First-principles data

WC run on β-quartz silica finished: energy of formation = -2.78 eV per atom [measured: SiO2 (α-quartz, P3121): formation enthalpy = -911 kJ/mol (298 K)]
PBEsol run on CdSnO3 [Cm] finished: energy of formation = -1.41 eV per atom